Calculated properties

At the PET-MAD-S 1.6 (machine-learned potential) level, silicon-site aluminum (Al_Si) in monoclinic BaSiSe3 (space group C2/m, #12) (1 in every 8 substituted) shows a substitutional energy of -0.70 eV.